First-principles data

When trigonal Al2O6YYb [P-3m1, no. 164] is calculated with SevenNet-0 (machine-learned potential), the formation energy is -2.97 eV atom⁻¹. When trigonal InN3Y2 [P-3m1, no. 164] (at 10 GPa) is calculated with HSE06@PBE, the calculated electronic band gap is 2.43 eV.